First-principles data

When LuLaK2Te4 (#12) is calculated with PBEsol, the calculated density is 5.289 g cm⁻³, the mean NN distance is 3.162 Å, the a is 16.39 Å, the b-axis length is 4.494 Å, the c is 7.792 Å and the lattice parameter β (conventional cell) is 99.18 °. We ran PBE on Zr2LaKO6 (#38) and found that its calculated density is 5.223 g cm⁻³, its mean NN distance is 2.195 Å, its a is 8.380 Å, its b-axis length is 5.855 Å, its c is 5.915 Å and its ⟨d_NN⟩ (Zr site, 6-fold coordination) is 2.101 Å. When Pb3Pd5 (#55) is calculated with PBE, the calculated density is 12.23 g cm⁻³, the mean NN distance is 2.794 Å, the a is 5.841 Å, the b-axis length is 11.17 Å, the c is 4.804 Å and the ⟨d_NN⟩ (Pb site, 12-fold coordination) is 3.116 Å. We ran PBEsol on Mn2NF2Cl (#47) (remark: not the ground state) and found that its calculated density is 4.441 g cm⁻³, its mean NN distance is 2.024 Å, its a is 2.954 Å, its b-axis length is 3.846 Å, its c is 6.495 Å and its ⟨d_NN⟩ (Mn site, 4-fold coordination) is 1.931 Å. We ran PBE on SnPbTl2I6 (#123) and found that its calculated density is 4.978 g cm⁻³, its mean NN distance is 3.365 Å, its a is 6.296 Å, its c is 12.59 Å and its ⟨d_NN⟩ (Tl site, 12-fold coordination) is 4.454 Å. When LaMgKH6 (#156) is calculated with r2SCAN, the calculated density is 3.285 g cm⁻³, the mean NN distance is 2.061 Å, the a is 5.410 Å, the c is 4.155 Å and the ⟨d_NN⟩ (La site, 6-fold coordination) is 2.478 Å. We ran PBE+D3(BJ) on Mo2Se3Te (#156) and found that its calculated density is 7.415 g cm⁻³, its mean NN distance is 2.561 Å, its a is 3.331 Å, its c is 12.97 Å and its ⟨d_NN⟩ (Mo site, 6-fold coordination) is 2.576 Å. We ran rVV10 on SnGeTe4 (#164) and found that its calculated density is 6.233 g cm⁻³, its mean NN distance is 3.058 Å, its a is 4.418 Å, its c is 11.06 Å and its ⟨d_NN⟩ (Te site, 3-fold coordination) is 3.058 Å. When NiCoFeMn (#47) is calculated with PBE, the calculated density is 7.963 g cm⁻³, the mean NN distance is 2.481 Å, the a is 2.912 Å, the b-axis length is 4.017 Å, the c is 4.072 Å and the ⟨d_NN⟩ (Co site, 12-fold coordination) is 2.614 Å. We ran r2SCAN on SiSn (#186) and found that its calculated density is 4.479 g cm⁻³, its mean NN distance is 2.601 Å, its a is 4.240 Å, its c is 6.991 Å and its shortest Sn nearest-neighbor distance is 2.601 Å. We ran PBEsol on Mg2H2GeO5 (#44) and found that its calculated density is 2.741 g cm⁻³, its mean NN distance is 1.523 Å, its a is 8.717 Å, its b-axis length is 10.95 Å and its c is 5.160 Å. We ran PBE+D3(BJ) on ZnCl2 (#166) and found that its calculated density is 3.549 g cm⁻³, its mean NN distance is 2.469 Å, its a is 3.554 Å, its c is 17.48 Å and its shortest Zn nearest-neighbor distance is 2.469 Å. When ZnCl2 (α, I-42d) is measured, the density is 2.91 g/cm³. When Al3NP2 (#156) is calculated with PBEsol, the calculated density is 2.579 g cm⁻³, the mean NN distance is 2.131 Å, the a is 3.605 Å, the c is 8.978 Å and the mean radius of the first coordination shell around the aluminum site is 2.206 Å. We ran PBEsol on TaTi3Zn2Si2 (Cmcm) and found that its calculated density is 7.264 g cm⁻³, its mean NN distance is 2.630 Å, its a is 11.03 Å, its b-axis length is 7.749 Å and its c is 5.473 Å. We ran PBEsol on B20 MnSi (-1.6% (001) biaxial strain) and found that its calculated density is 6.257 g cm⁻³, its mean NN distance is 2.253 Å, its smallest first-neighbour distance of manganese is 2.253 Å, its d_max from Mn to its first coordination shell is 2.762 Å and its lattice strain perpendicular to the (001) planes is 1.001 %. When unstrained MnSi (P213) is measured, the density is 5.9 g/cm³ (given as specific gravity). When B2 CuTi (#221) (initial structure: P4/mmm) is calculated with PBEsol, the calculated density is 6.587 g cm⁻³, the mean NN distance is 2.632 Å, the a is 3.040 Å and the shortest Cu nearest-neighbor distance is 2.632 Å. Experimentally, CuTi (amorphous) has a density of 6.25 g/cm³. When MoTiN2 (#187) is calculated with PBEsol, the calculated density is 7.509 g cm⁻³, the mean NN distance is 2.124 Å, the a is 2.866 Å, the c is 5.343 Å and the ⟨d_NN⟩ (Ti site, 6-fold coordination) is 2.131 Å. When VTiPb2Se6 (#25) is calculated with LDA, the calculated density is 6.649 g cm⁻³, the mean NN distance is 2.461 Å, the a is 4.834 Å, the b-axis length is 9.591 Å, the c is 5.317 Å and the ⟨d_NN⟩ (Se site, 2-fold coordination) is 2.553 Å. When Al2BiLaO6 (#225) is calculated with PBEsol, the calculated density is 7.758 g cm⁻³, the mean NN distance is 2.037 Å, the a is 7.526 Å and the ⟨d_NN⟩ (Bi site, 12-fold coordination) is 2.661 Å. When TiPb2O4 (#139) is calculated with LDA, the calculated density is 9.271 g cm⁻³, the mean NN distance is 2.098 Å, the a is 3.854 Å, the c is 12.69 Å and the ⟨d_NN⟩ (Pb site, 9-fold coordination) is 2.688 Å. We ran PBEsol on ZnHgS2 (#160) and found that its calculated density is 6.170 g cm⁻³, its mean NN distance is 2.376 Å, its a is 3.956 Å, its c is 19.66 Å and its ⟨d_NN⟩ (S site, 4-fold coordination) is 2.440 Å. When Zn2STe (P3m1) is calculated with PBEsol, the calculated density is 5.139 g cm⁻³, the mean NN distance is 2.402 Å, the a is 4.038 Å, the c is 6.646 Å and the ⟨d_NN⟩ (Zn site, 4-fold coordination) is 2.485 Å. When BP (P-6m2) is calculated with PBEsol, the calculated density is 3.400 g cm⁻³, the mean NN distance is 2.173 Å, the a is 2.975 Å, the c is 2.663 Å and the shortest B nearest-neighbor distance is 2.173 Å. As measured, BP (sphalerite, F-43m) has a density of 2.9 g/cm³ (low-temperature form). We ran LDA on InLaO3 (#156) and found that its calculated density is 7.236 g cm⁻³, its mean NN distance is 2.238 Å, its a is 3.713 Å, its c is 5.798 Å and its ⟨d_NN⟩ (In site, 4-fold coordination) is 2.148 Å.